When Cs2AuScBr6 in I4/mmm is calculated with HSE06, the computed band gap is 2.8 eV.
When KHPO3F in P21 is calculated with HSE06, the computed band gap is 7.4 eV.
When Ga$_2$O$_3$ in Pnma (nonmagnetic calculation) is calculated with PBE, the computed band gap is 0.7 eV. In experiments on Ga2O3 (β, C2/m), the band gap is 4.8 eV (298 K).
We ran r2SCAN on YbHgPb in P6$_3$/mmc and found that its computed band gap is 0.0 eV.
We ran DD-r²SCANH with spin-orbit coupling on Ba$_3$Pb$_4$Te$_7$ in R3 and found that its computed band gap is 1.7 eV.
We ran HSE06 on ThZnAsN in P4/nmm and found that its computed band gap is 1.0 eV.
When LiNiPd$_2$ in P2/m is calculated with r2SCAN, the computed band gap is 0.0 eV.
We ran HSE06 on BaPdF$_4$ in I4/mcm and found that its computed band gap is 3.8 eV.
When AuZr$_{3}$N in Pm$\bar{3}$m, cubic is calculated with r2SCAN, the computed band gap is 0.0 eV.
When Li$_4$BeN$_2$ in R$\bar{3}$m is calculated with HSE06, the computed band gap is 3.0 eV.
When Ti$_2$Mo$_2$N$_3$ in R$\bar{3}$m is calculated with r2SCAN, the computed band gap is 0.0 eV.
When NaMgAlF$_6$ in P$\bar{3}$1c is calculated with HSE06, the computed band gap is 9.8 eV.
We ran HSEsol on Mg3ZnSe4 in Cm and found that its computed band gap is 3.1 eV.
We ran HSE06 on YHfNbO6 in Pc and found that its computed band gap is 5.0 eV.
We ran r2SCAN on WOsPt in Pnma and found that its computed band gap is 0.0 eV.
When SiS$_2$ in Pa$\bar{3}$ is calculated with HSE06, the computed band gap is 0.0 eV.